Computed values

Crystal, Symmetry, System, Theory, Result
rhombohedral ordered ZnS0.6Te0.4, "R3m, No. 160", -2% uniaxial strain parallel to [11-20], Stillinger-Weber (force field), strain energy E_s 3.886 meV per atom; uniaxial tensile stress (negative in compression) -2.692 GPa
hexagonal Mn2CoNiGe2, "P-6m2, No. 187", "-1.5% (0001) biaxial strain, out-of-plane dimension fixed", PET-OMat-S (machine-learned potential), strain energy E_s 7.265 meV per atom; average in-plane stress (tensile positive) -6.493 GPa
tetragonal Hf2Ge, "I4/mcm, No. 140", -1.5% biaxial strain parallel to (100), PET-MAD-S 1.6 (machine-learned potential), strain energy E_s 6.862 meV per atom; average in-plane stress (tensile positive) -3.960 GPa
monoclinic Ti2WNiSi4, "Pm, No. 6", +1.2% biaxial strain parallel to (001), PET-OMat-S (machine-learned potential), strain energy E_s 2.352 meV per atom; average in-plane stress (tensile positive) 2.129 GPa
orthorhombic ordered WS1.5Te0.5, "Imm2, No. 44", +0.8% biaxial strain parallel to (010), PBE+D3(BJ), strain energy E_s 1.811 meV per atom; average in-plane stress (tensile positive) 1.956 GPa
In2GaAlSbAs3, Pmm2, +1% uniaxial strain along [010], GGA-PBEsol, strain energy E_s 0.594 meV per atom; uniaxial tensile stress (negative in compression) 0.784 GPa
monoclinic PtNi3Ge2Si2, "Pm, No. 6", -0.5% biaxial strain parallel to (001), PET-OMat-S (machine-learned potential), strain energy E_s 0.483 meV per atom; average in-plane stress (tensile positive) -1.125 GPa
monoclinic ordered PtGe0.375Si0.625, "Pm, No. 6", +1% biaxial strain parallel to (001), SevenNet-l3i5 (machine-learned potential), strain energy E_s 1.148 meV per atom; average in-plane stress (tensile positive) 1.148 GPa
rhombohedral NiMn2SnO6, "R3, No. 146", "+3% (0001) biaxial strain, out-of-plane dimension fixed", MACE-MPA-0 (machine-learned potential), strain energy E_s 25.01 meV per atom; average in-plane stress (tensile positive) 11.22 GPa
BiSb3Se2Te4, -, "nanosheet, uniaxial strain of +1.6% in the sheet plane, transverse to the shortest primitive vector", GGA-PBEsol, "strain energy E_s 1.284 meV per atom; σ_2D (uniaxial, tensile positive) 0.975 N/m"
SnSiGe2, Cm, "+2% uniaxial strain along [100], other dimensions held", PET-OMat-S+D3(BJ) (machine-learned potential), strain energy E_s 3.555 meV per atom; uniaxial tensile stress (negative in compression) 2.249 GPa
rhombohedral Hf4C3N, "R-3m, No. 166", +0.5% biaxial strain parallel to (0001), PET-OMAD-S (machine-learned potential), strain energy E_s 0.872 meV per atom; average in-plane stress (tensile positive) 2.325 GPa